With DFT (r2SCAN), we obtain for Ca2Rh3Al (space group R-3m) a K_0 of 115 GPa.
Calculations on VCr3Al (space group Cm) with DFT (r2SCAN) yield a K_0 of 114 GPa.
With DFT (r2SCAN), we obtain for Sc6RuRh (space group I4/mmm) a K_0 of 79 GPa.
With r²SCAN+rVV10, we obtain for cadmium bromide (space group R-3m) a K_0 of 21 GPa.
Calculations on CaYSn6 (space group P4/mmm) with DFT (r2SCAN) yield a K_0 of 56 GPa.
Calculations on Fe6ZnP4 (space group Amm2) with DFT (r2SCAN) yield a K_0 of 123 GPa.
With DFT (r2SCAN), we obtain for TaVAl (space group Amm2) a K_0 of 174 GPa.
Calculations on Ba3Ga2Ge2 (space group Immm) with DFT (r2SCAN) yield a K_0 of 36 GPa.
With DFT (r2SCAN), we obtain for HfMoNi6 (space group P-6m2) a K_0 of 225 GPa.
Calculations on Tm5(BO3)2F9 (space group C2/c) with DFT (r2SCAN) yield a K_0 of 139 GPa.
Calculations on Ba4IrAg (space group C2/c) with DFT (r2SCAN) yield a K_0 of 14 GPa.
With r²SCAN+rVV10, we obtain for AgVTe4 (space group C2/m) a K_0 of 35 GPa.
Calculations on CoTi2Se4 (space group C2/m) with DFT (r2SCAN) yield a K_0 of 71 GPa.
Calculations on Mn3O4F2 (space group P-1) with r²SCAN+U yield a K_0 of 175 GPa.
Calculations on Nb8Sn (space group I4/mmm) with DFT (r2SCAN) yield a K_0 of 167 GPa.
With DFT (r2SCAN), we obtain for Mn7P4 (space group P-6m2) a K_0 of 123 GPa.